Within r²SCAN, Ge2 Ir1 La2 (C2/m, No. 12) is found to have a modulus of rigidity of 42 GPa and a Young's modulus E of 106 GPa.
Within r²SCAN, Ge4 Sc2 Ti3 (Pnma, No. 62) is found to have a modulus of rigidity of 76 GPa and a Young's modulus E of 187 GPa.
Ba6 Fe8 S15 (I4/m, No. 87) was studied in r2SCAN+rVV10, where its modulus of rigidity equals 26 GPa and its Young's modulus E equals 66 GPa.
Within r²SCAN, Ni15 Si24 Zn1 (P3m1, No. 156) is found to have a modulus of rigidity of 71 GPa and a Young's modulus E of 187 GPa.
Within r²SCAN, Cs3Sr2Cl7 (I4/mmm) is found to have a modulus of rigidity of 9 GPa and a Young's modulus E of 23 GPa.
Within r²SCAN, Ca2 Cu3 Ge5 (Ibam, No. 72) is found to have a modulus of rigidity of 28 GPa and a Young's modulus E of 76 GPa.
Within r²SCAN, B1 La1 Pd1 Pt3 (P6/mmm, No. 191) is found to have a modulus of rigidity of 68 GPa and a Young's modulus E of 181 GPa.
Within r2SCAN+D4, Nb1 S3 (P2_1/m, No. 11) is found to have a modulus of rigidity of 25 GPa and a Young's modulus E of 60 GPa.